{"formula": "YNbAl₄", "sg": "F4̄3m", "xc": "r2SCAN", "bulk elastic modulus [GPa]": 113}
{"formula": "L12 ZrRh₃", "xc": "r2SCAN", "bulk elastic modulus [GPa]": 230}
{"formula": "YHfPd₄Al₂", "sg": "P6̄m2", "xc": "r2SCAN", "bulk elastic modulus [GPa]": 133}
{"formula": "ThCr₂B₆", "sg": "Immm", "xc": "r2SCAN", "bulk elastic modulus [GPa]": 254}
{"formula": "RuAs3O9", "sg": "P-1", "xc": "r2SCAN", "bulk elastic modulus [GPa]": 21}
{"formula": "Ca₂AgSi₃", "sg": "Fmmm", "xc": "r2SCAN", "bulk elastic modulus [GPa]": 68}
{"formula": "La₂IrCuC", "sg": "P4/mmm", "xc": "r2SCAN", "bulk elastic modulus [GPa]": 102}
{"formula": "ScRh₃C", "sg": "Pm3̄m", "xc": "r2SCAN", "bulk elastic modulus [GPa]": 232}